vdW-DF-cx run on Co3Ni(110) surface in P4/mmm, film thickness 5.2 Å finished: surface energy = 3.38 J/m²
r2SCAN+D3(BJ)-ATM run on rubidium calcium fluoride (RbCaF3) in Pm-3m, V_Rb (q = 0), 40-atom supercell (remark: doubtful: the cell's symmetry or starting geometry may have kept it from a lower structure) finished: largest spin moment on one atom = 0.054 μB
PBE run on alpha-WB in I41/amd, (110) surface, 5.6 Å film finished: density of states within about 0.2 eV of the Fermi level = 0.479 states/eV per atom
HSE06@PBE run on GaInSSe in R3m, two-dimensional crystal, 1L nanosheet (remark: doubtful) finished: electron affinity = 4.21 eV